C6Al2Cl10N2S4 in P-1 (uniaxially strained by +2% along [001]) was studied in DD-r2SCANH, where its calculated smallest direct gap equals 2.547 eV. Within MACE-MPA-0 (machine-learned potential), PdNi6 in R-3m is found to have a shear modulus (Hill average) of 89.45 GPa, a Young's modulus (Hill average) of 234.5 GPa, an elastic constant C11 of 350.1 GPa, an elastic constant C12 of 152.7 GPa, an elastic constant C13 of 121.4 GPa and an elastic constant C33 of 366.8 GPa. Within r2SCAN, Nb6Cu7 intermetallic in R-3m (in the Nb6Pt7 lattice) is found to have a net moment of 0.20 μB per atom. Fe2Ni3Pd4 intermetallic in C2/m was studied in PBEsol, where its calculated band gap equals 0.00 eV. Within B1WC, lithium lanthanum niobium oxide (LiLa2NbO6) in P2_1/c (uniaxially strained by +1% along [001]) is found to have a calculated band gap of 4.99 eV. Cr3Ta2C2N3 in P3m1 (under biaxial strain of -0.75% in the (0001) plane) was studied in PET-OMAD-S (machine-learned potential), where its volume equals 9.1 Å³ per atom. BeCd5S5Se in Cm was studied in r2SCAN, where its hole mass (harmonic mean over directions) equals 0.472 m_e. MnPd2 intermetallic in Cmcm was studied in HSE06 (remark: not the ground state), where its net moment equals 1.62 μB per atom.